Computed values

Task: estimate the r2SCAN+rVV10 result for Ba2SrCaTi4O12 (space group I4mm) (remark: doubtful).
Answer: directionally averaged hole effective mass (harmonic mean) 1.282 m_0